orthorhombic PdPt3Ge2 (No. 26), Pd_Ge[0] defect (next to 4 Pd and 5 Pt), 24-atom supercell, referenced to the pure elements | DFT (PBEsol) | ΔE_f 2.16 eV
Nb2CuAl3 (R-3m), neutral Al vacancy, 24-atom cell, from the pure elements | optB88-vdW (remark: doubtful: it includes the strain energy of another functional's geometry) | ΔE_f 2.63 eV